[RPBE//r²SCAN+rVV10] α-cristobalite SiO2(101) with 4.9 single silanols per nm², reaction O-Mn(C5H5)* + NH3 → O-Mn(NH2)* + CpH (co-reactant's ligand exchange; following O-H* + MnCp2 → O-Mn(C5H5)* + CpH; the grafted Mn is bonded to one O and one OH of the surface), 1.63 nm² cell (remark: r2SCAN+rVV10 missed its lab check on barriers; the reference surface isn't in its lowest form): forward reaction barrier from the adsorbed state = 1.09 eV, transition state energy with respect to the isolated reactants = 0.71 eV, reverse barrier height with respect to the products in their adsorbed state = 0.50 eV, overall activation energy, largest rise from any state to a later one, with desorption included = 1.09 eV
[r2SCAN] diamond-cubic germanium, S_Ge–Sb_Ge complex, at the measured lattice, charge +1, atom: Sb with 3 Ge at 2.61 to 2.62 Å and 1 S at 3.31 Å, part of the defect: ground-state Bader charge of Sb = 0.03 e
[rev-vdW-DF2] transition state of hydrogen in-diffusion at the silicon-terminated TaSi2(10-12) surface, the most weakly bound atom of an adsorbed layer of 9.8 H atoms/nm² (10 per cell), with the others left on the surface, between its most stable site on the surface and that up to 2.15 Å deep: magnitude of the largest host-atom displacement from all H in the simulation cell = 0.53 Å, total strain energy of the substrate in the simulation cell, arising from all its H atoms = 1.39 eV
[optB86b-vdW on r²SCAN geometries] hexagonal molybdenum monocarbide (MoC) (space group P-6m2, no. 187), Ta dissolved, rich limits set by the pure elements or spontaneous vacancies, ignoring other compounds (remark: not checked against measurements; this route is in doubt): Mo-rich equilibrium activation enthalpy of interstitial diffusion, with its most stable site as the zero of energy = 12.50 eV, C-rich equilibrium activation enthalpy of interstitial diffusion, with its most stable site as the zero of energy = 12.95 eV